| Compound | Symmetry | System | Method | Remark | Result |
|---|---|---|---|---|---|
| BuOH adsorbed on amorphous HfO2 with 6.7 OH per nm² | - | intact molecule, surface coverage 0.84 nm^-2 | r²SCAN+rVV10 | one small patch, and a learned potential made the glass | net Bader charge of the adsorbate 0.00 e; shift in the local vacuum level above the surface upon adsorption -0.42 eV |
| bare Si(100), with buckled dimers (p(2×2)) | - | one impact of a neutral 25 eV H atom, incident along the normal, aimed at a point 0.1 Å from the highest Si atom, on a line that passes 0.10 Å from Si at the top and 1.82 Å from Si 1.4 Å below the top, slab at 0 K, at the moment of the greatest force on the projectile | r²SCAN | not checked against measurements; the pseudopotentials make the closest collision's repulsion too low; one trajectory, not a mean | relative potential energy (reference: substrate at rest, projectile far from the surface) 23.76 eV |
| TiN (100), bare | - | reaction SiPh(OMe)3 → C9H13O3Si* + H* (by C-H scission, with the H going to the surface's N; SiPh(OMe)3 = trimethoxy(phenyl)silane), 1.16 nm² periodic slab model | rev-vdW-DF2//r²SCAN+rVV10 | not checked against measurements | reaction energy from the separated reactants to the adsorbed products -0.89 eV |
| reaction H2* + Br* → HBr* + H* on Si-terminated C54-TiSi2(111) | - | - | rev-vdW-DF2 | DFT didn't follow the whole path | transition-state H–H bond length for the bond being broken 1.09 Å; d(H–Br) at the transition state for the incipient bond 1.65 Å; ν_imag of the transition state (magnitude, slab frozen) 476 cm-1; q_ads(TS), net Bader charge -0.53 e; change in forward activation energy on including zero-point energy -0.03 eV |
| the gas-phase dissociative ionization e⁻ + Mo(C4H6)(CO)2 → Mo(CO)2 + 1,3-C4H6⁺ + 2 e⁻ | - | ligand: butadiene | ωB97M-V//ωB97X-D3(BJ) | not checked against measurements; a ground state's spin is unsure | thermodynamic threshold (T = 0 K) 11.73 eV |
| alpha-quartz SiO2 | P3221 | Ga on Si's site next to P on Si's site, charge -1, spin 1/2, about C1 symmetry, nucleus: O with 2 Si at 1.62 Å, 4.13 Å from the atom with the most spin | r²SCAN on HSE06 geometries | this charge is never the stable one; in a test radical the isotropic part was over 25% off the all-electron value | isotropic hyperfine parameter a for ¹⁷O -6.79 MHz; A_dip(¹⁷O) (A∥ = A_iso + 2A_dip) -1.91 MHz |
| ruthenium metal | #194 | unsupported (0001) film with a thickness of 1.49 nm, made, 7-atomic-layer-thick film | RPBE on rescaled r²SCAN geometries | - | density of states at the Fermi level 1.11 states/(eV atom) |
| gas-phase ion-pair dissociation e⁻ + RuF3Cl → RuF3⁺ + Cl⁻ + e⁻ | - | - | PBE0-D3(BJ)//ωB97X-D3(BJ) | not checked against measurements; a ground state's spin is unsure | thermodynamic threshold (T = 0 K) 9.57 eV |
| W (110), bare | - | reaction [C4H9O3P]H* + MoO2Cl2 → [C4H9O3P]MoOCl2(OH)* at a full inhibitor layer of butylphosphonic acid (bound by BuPO3H2 → PC4H10O3* + ½ H2; 5.4 per nm²), less one molecule per cell,, 1.48 nm² surface unit cell, gas-phase pressure of 10 Pa | transition-state theory on r²SCAN+rVV10 | not checked against measurements; from a constrained structure, not a true saddle; its electronic state is in doubt; the reference layer relaxed to a lower form; the top may be a constrained point on the way into the layer; with estimated vibrations | log10 of the reactive sticking probability at 400 °C 0.0 |
| sinoite (disilicon dinitride oxide) | - | nitrogen antisite on the oxygen site adjacent to a nitrogen antisite on the oxygen site (N_O–N_O), charge +2, C1 but nearly Cs symmetry, local vibrational mode: the highest of 2, mainly a stretch of N-N | HSE06 at r²SCAN's lattice | its lab check passed, but had no case like this | mode frequency (harmonic) 1568 cm-1 |
| reaction Ru(EtCp)2(g) + Al(C2H5)3(g) → RuAl(s) + 2 cyclo[C(CHCH3)CHCHCHCH](g) + 3/2 C2H4(g) + 3/2 C2H6(g) + H2(g) | - | - | CCSD(T) with measured sublimation enthalpies and rev-vdW-DF2's formation energy of the solid | - | reaction enthalpy at 298 K 1.65 eV |
| gas-phase reaction WF6 + cyclo[OSiH2OSiH2] → W(OSiH2OSiH2F)F5 | - | second reactant: a molecular model of a siloxane ring of two Si; surface modeled: silica | transition-state theory with Eckart tunneling on r²SCAN-D4//ωB97X-D3(BJ) | not checked against measurements; overstated, as the saddle lies below the reactants | log₁₀[k_∞(100 °C)/(cm³ molec⁻¹ s⁻¹)] -14.0; log₁₀[k_∞(200 °C)/(cm³ molec⁻¹ s⁻¹)] -14.1; log₁₀[k_∞(300 °C)/(cm³ molec⁻¹ s⁻¹)] -14.1; log₁₀[k_∞(400 °C)/(cm³ molec⁻¹ s⁻¹)] -14.1 |
| 3-cation-layer free-standing (11-20) slab of hexagonal wurtzite ZnO (P63mc) | - | pristine surface | one-shot HSE06 on r²SCAN+rVV10 orbitals and geometries | not checked against measurements; the k-mesh can miss a band edge | mean electron affinity χ of the two faces, referenced to the bulk conduction band minimum 4.39 eV |
| gas-phase dissociation InMe(NH2)2 → In(NH2)2 + CH3 | - | - | B2GP-PLYP-D3(BJ)//ωB97X-D3(BJ) | not checked against measurements | 0 K bond dissociation energy 2.67 eV |
| Heusler ScCu2Ga | Fm-3m | r2SCAN structure | HSE | - | ρ₀λ product (constant mean free path approximation) 14.0 ×10⁻¹⁶ Ω m² |
| the Nb adatom on Si-terminated C40 NbSi2(10-11) | - | top atoms shifted to the lowest form found in the cut's own cell | PBEsol + transition-state theory with r²SCAN vibrations | the same calculation in r2SCAN missed its lab check on pure metals' adatoms; its lowest form is Nb on Si's site plus Si adatom; a lower path may exist; this form of the face wouldn't be stable in equilibrium | log10 of the in-plane defect diffusivity perpendicular to [010] in cm²/s at 300 °C -18.2; log10 of the surface-layer thickness–diffusivity product for mass transport (δD, cm^3 s^-1), 100 °C, across [010], at exact stoichiometry -49.4; log10 of the surface-layer thickness–diffusivity product for mass transport (δD, cm^3 s^-1), 300 °C, across [010], at exact stoichiometry -35.5; log10 of the surface-layer thickness–diffusivity product for mass transport (δD, cm^3 s^-1), 400 °C, across [010], at exact stoichiometry -31.7 |
| amorphous InGaZnO4 of low density (5.24 g/cm³) | - | O atom (bonded to 3 In; 3.57 Å from the defect) at an O vacancy holding one H (charge -1; as H on metal; the missing O was bonded to 2 In and 2 Zn; nearest metals In at 1.5 Å, In at 2.1 Å, Zn at 2.5 Å, Zn at 2.6 Å and Ga at 3.9 Å) | LAK on r²SCAN geometries | such values missed their lab check; a learned potential made the glass; metals trap two of the electrons, and in HSE06 such forms are almost never as stable as charge +1 | ¹⁷O C_Q 4.35 MHz |
| H-terminated Si(001)-(2×1) apart from the reaction site, with one subsurface As atom directly below the reaction site | - | reaction Cl* + H* → HCl(g) (recombinative desorption) at the two atoms of one dimer (Si-Cl and Si-H), 2.36 nm² simulation cell | r²SCAN+rVV10 | - | zero-point energy difference between transition state and initial state -0.12 eV |
| gas-phase ion-pair formation e⁻ + RhCp(CO)(NCMe) → RhCp(NCMe)⁻ + CO⁺ + e⁻ | - | NCMe: acetonitrile | PBE0-D3(BJ)//ωB97X-D3(BJ) | not checked against measurements | thermodynamic threshold (T = 0 K) 15.78 eV |
| molybdenum monophosphide | #187 | ruthenium diffusion via vacancies, occupying the P lattice site, associated with a missing P atom | optB86b-vdW on r²SCAN geometries | not checked against measurements; an upper bound; a lower path may be missing; activation energies built on it missed their lab check | activation energy for migration within the (001) plane 2.08 eV; upper bound on the barrier to 3D long-range migration, E_m 3.35 eV; highest saddle-point energy for solute jumps, relative to the most stable solute–vacancy pair 1.37 eV |
| lone Ti adatom on free-standing phosphorene-like (puckered) monolayer SnS | - | - | rev-vdW-DF2 | the same atoms are lower as another defect; depends on the cell's size; not checked against measurements | binding energy of the free neutral atom to the sheet (positive if bound) 3.15 eV |
| Σ39 (752)[-111] symmetric tilt grain boundary in fcc Al | - | - | GGA-PBEsol | the same calculation in r2SCAN missed its lab check | grain-boundary energy, γ_GB 0.552 J m⁻² |
| the reaction Ni(PF3)4(g) + Al(C2H5)3(g) → NiAl(s) + 4 PF3(g) + 3 C2H4(g) + 3/2 H2(g) | - | - | rev-vdW-DF2 | this method missed its lab check, putting depositions too far uphill | ΔE_rxn (electronic) 3.25 eV; reaction free energy at 200 °C with each gas at 1 bar -1.79 eV; reaction free energy at 300 °C with each gas at 1 bar -2.70 eV; reaction free energy at 400 °C with each gas at 1 bar -3.60 eV |
| the aqueous equilibrium [Sb(OH)3] + HSO4⁻ + H⁺ ⇌ [Sb(SO4)(OH)(H2O)2] | - | ligand, in any protonation state: sulfate | ωB97M-V/SMD//B3LYP-D4 with no outer waters and a literature proton hydration energy | not checked against measurements, and ωB97M-V/SMD's mean absolute error on binding constants is 8.1 log units | log_10 K (25 °C) -5.0; Δ_rG° at 25 °C 28.3 kJ mol⁻¹ |